First-principles data

DFT-LDA run on Al8YRb (C2/m) finished: distance from rubidium to the closest atom in its first coordination shell = 3.377 Å, longest Rb bond length in the first coordination shell = 4.350 Å
DFT (PBE) run on Li4RbCsCl6 (C2/m) finished: distance from rubidium to the closest atom in its first coordination shell = 3.449 Å, longest Rb bond length in the first coordination shell = 4.429 Å
r2SCAN meta-GGA run on Rb6ClBr5 (C2/m) finished: distance from rubidium to the closest atom in its first coordination shell = 3.496 Å, longest Rb bond length in the first coordination shell = 4.158 Å